DFT results

With r²SCAN+rVV10, we obtain for dicobalt hexacarbonyl tert-butylacetylene adsorbed on dried amorphous SiO2, with strained, exposed Si and 1.4 free OH per nm² (coverage 0.69 per nm², intact) (remark: one small patch, and a learned potential made the glass; the surface is metastable, as it has a lower form) a distortion energy of the surface on adsorption of 0.03 eV, an adsorbate contribution to the deformation energy of 0.02 eV, an interaction energy of the deformed adsorbate and surface of -0.90 eV and a ΔEc,nl on adsorption (nonlocal dispersion term) of -0.59 eV.